First-principles data

Task: estimate the DFT (PBE) result for NbTaN2(100) surface [Imm2] (8.9 Å film).
Answer: surface energy per unit area 3.0 J m⁻²